First-principles data

RPBE//r²SCAN+rVV10 gives the etch step (*Ge)3GeH + CF3(g) → (*Ge)3Ge• + CHF3(g) (CF3• taking H) on Ge(111), with one H on each top Ge atom (1.25 nm² cell) (remark: not checked against measurements) a binding energy of the reactant to the surface (negative if bound) of 0.08 eV, an energy of the separated products relative to the separated reactants of -1.58 eV, a reaction energy from separated reactants to adsorbed products of -1.50 eV and a desorption energy of the gas-phase product of -0.07 eV.

r²SCAN predicts that O on As's site at the Ga core of the perfect 60° dislocation in As1 Ga1 (F-43m) (Burgers vector 1/2⟨110⟩, line along ⟨110⟩, glide plane (111), core structure: glide set, with a 5/7 ring and a single period, one defect per 16.0 Å of line) (remark: not checked against measurements) has a charge transition level ε(+1/-1) in the bulk, relative to the VBM of 0.72 eV.

RPBE ΔSCF on r²SCAN+rVV10 geometries predicts that an I atom (bonded to Si, and to Si of the surface) of intact adsorbed SiI4 on bare NiSi(010), in the setting Pnma, whose b is the shortest axis (coverage 0.89 per nm²) (remark: its lab check passed, but had no case like this; the thin slab distorts; the surface is metastable, as it has a lower form; partly dissociated, with a bond stretched by over 18%; at best metastable, as a reacted form is lower) has an I 3d5/2 binding energy (referenced to the Fermi level, calibrated to one measured line) of 619.84 eV.

rev-vdW-DF2//r²SCAN+rVV10 gives clean monoclinic ZrO₂(001) substrate after O₂ adsorption (undissociated, 0.93 molecules/nm²) (remark: not checked against measurements; the surface is metastable, as it has a lower form) an adsorption energy E_ads (negative = exothermic) of -0.20 eV.

r²SCAN gives H_i in a-In-Ga-O (In:Ga = 1:2) (180-atom model no. 8, EF = E_CBM, chemical potential from ½H₂) (remark: a learned potential made the glass; the activation energy is too high, to judge by measurements) an E_form,min + E_mig (long-range), charge +1 of 0.37 eV.

LAK + defect scattering theory predicts that N at an interstitial site next to a missing Nb atom (Nᵢ–V_Nb) in Al3 Nb1 (I4/mmm) (TiAl3 prototype, Pearson symbol tI8) (remark: not checked against measurements; only the initial slope, as a whole at.% may add far less) has an isotropic average of the dilute-limit defect resistivity per at.% of 154 μΩ cm per at.%.

r²SCAN predicts that Be replacing Ga next to Fe replacing Ga (Be_Ga–Fe_Ga) in beta-Ga₂O₃ (C2/m) (charge state +1, on 4-fold and 6-fold coordinated Ga sites, C1 symmetry) has a ⟨d(Be–O)⟩ over 3 O neighbors of the defect Be of 1.584 Å and a total magnetic moment (spin contribution) of 3 Bohr magnetons.

r²SCAN on r²SCAN+rVV10 geometries predicts that an O atom (in Cl2HHfO; bonded to H and Hf, and to Hf of the surface) of the adsorbed product of the step O-HfCl3* + H2O → O-HfCl2(OH)* + HCl (earlier: HfCl4 binds at O-H and loses Cl as HCl) on hydroxylated (001) surface of monoclinic HfO₂ with 7.6 bridging OH groups per nm² (surface coverage 0.95 nm⁻²) (remark: the product may have lower forms) has a ground-state q_Bader(O) of -1.31 e, a final-state Bader charge of O, including the core-hole charge of -0.84 e and an adsorbate's uptake of Bader electrons in response to core ionisation (overstates the charge transfer) of 0.22.

harmonic transition-state theory on RPBE//rev-vdW-DF2 gives the reaction SiH3N(CH3)2* → N(CH3)2* + SiH3* on Si-terminated IrSi(011) (axes b < a < c) precovered with 5.1 F per nm² (in-plane cell area 1.57 nm²) (remark: it may split as it lands; the surface itself rearranges; only an estimate, as no saddle converged; may be too fast, as any rise to the separated fragments isn't counted) a base-10 logarithm of the forward reaction rate constant in s⁻¹ at 200 °C of -2.1, a base-10 logarithm of the forward reaction rate constant in s⁻¹ at 300 °C of 0.4 and a base-10 logarithm of the forward reaction rate constant in s⁻¹ at 400 °C of 2.1.

r²SCAN gives a Zn atom (bonded to 4 O; 3.90 Å from the defect) at an O vacancy (charge +2; the missing O was bonded to 1 Ga and 2 Zn; nearest metals Ga at 1.9 Å, Zn at 2.6 Å, Zn at 3.0 Å, Ga at 3.0 Å and Zn at 3.6 Å) in amorphous oxide of Ga and Zn in the atomic ratio 1:2 (remark: not checked against measurements; a learned potential made the glass; without the cell's charged background, about 0.2 eV higher per unit of positive charge; with the core hole its sign may differ) an initial-state zinc 1s core-electron binding energy minus its mean value in the film without defects of -0.41 eV and a change in the atom's initial-state Zn 1s binding energy on introducing the defect of 0.09 eV.

PBE0-D3(BJ)//ωB97X-D3(BJ) predicts that the gas-phase ion-pair formation e⁻ + YPhCl2 → YCl2⁺ + Ph⁻ + e⁻ (remark: not checked against measurements) has a thermochemical threshold at 0 K of 8.98 eV.

r²SCAN gives Si on Hf's site near the interface of amorphous HfO2 on amorphous In3GaZn2O8 (0.2 Å into the amorphous In3GaZn2O8 from interface 1, at a site bonded to 6 O) (remark: one site in one model; the glass itself may hold the carrier; includes a wider rearrangement of the stack; involves a charge at which the stack's own anions bond to each other; not converged with the cell's size; the same calculation in HSE06 missed its lab check) a thermodynamic transition level ε(+2/0) relative to the valence band maximum of amorphous In₃GaZn₂O₈ of 0.03 eV.

HSE06 on r²SCAN geometries gives an O atom (bonded to 2 In, 1 Ga and 1 Zn; 2.35 Å from the defect) at interstitial H (charge -1; as a hydroxyl; nearest metals In at 2.5 Å, In at 2.5 Å, Zn at 2.9 Å, In at 2.9 Å and Zn at 3.0 Å) in amorphous indium gallium zinc oxide with an atomic ratio of In:Ga:Zn = 2:1:3 (remark: such values missed their lab check; a learned potential made the glass; metals trap two of the electrons, and in HSE06 such forms are almost never as stable as charge +1; includes a lasting rearrangement of the glass; the sign means little, as η is near 1) a ¹⁷O C_Q of -2.68 MHz.

r²SCAN predicts that threefold-coordinated Si atom bonded to two N and one O, close to the Si₄O₅N₂/Si(001) interface (1.9 Å into the amorphous Si4O5N2 from interface 1, total charge 0, reaction: Si-Cl + H2O → Si-OH + HCl) (remark: one path at one site in one model; more than one step, with one saddle converged; not checked against measurements) has an Ea (forward) of 1.71 eV and an Ea,rev of 2.10 eV.

harmonic transition-state theory on RPBE//rev-vdW-DF2 predicts that the bond-breaking step that turns adsorbed RuHCl₃ into adsorbed RuCl₃ plus hydrogen adatom on Al/Ru-terminated RuAl(110) has a base-10 logarithm of the forward reaction rate constant in s⁻¹ at 200 °C of 8.0, a base-10 logarithm of the forward reaction rate constant in s⁻¹ at 300 °C of 8.9, a base-10 logarithm of the forward reaction rate constant in s⁻¹ at 400 °C of 9.5 and a base-10 logarithm of the per-site reverse rate constant in s⁻¹ at 300 °C and unit coverages of 10.8.

B3LYP-D4/C-PCM gives the second transition state in the aqueous cleavage of the In-O bond of In(OH)2(H2O)-OSi(OH)3 (a cluster model of a silicate of In) by HCl (3 further explicit waters, etchant at 1 mol/L, its parts already together, a path on which the metal first binds the new group; at this point: 2 H transfers) a length of the In–O bond to the leaving group of 2.278 Å and an unsigned wavenumber of the imaginary mode of 634 cm^-1.